First-principles data

- MoF<sub>6</sub> on bare h-La<sub>2</sub>O<sub>3</sub>(0001), undissociated, 0.83 molecules/nm²: r2SCAN+rVV10 (remark: partly dissociated, with a bond stretched by over 18%; at best metastable, as a reacted form is lower in r2SCAN+rVV10; a bond of the surface opens) shortest F(adsorbate)-La(surface) bond length 2.47 angstrom, shortest Mo(adsorbate)-O(surface) bond length 1.74 angstrom, maximum change in Mo–F bond length upon adsorption 0.335 angstrom